DFT results

BaSr2CaS4 in Cmmm, orthorhombic was studied in LDA (remark: doubtful: it includes the strain energy of another functional's geometry), where its energy of mixing from Sr3CaS4 and Ba3CaS4 in the Cmmm structure equals -2.668 meV/atom.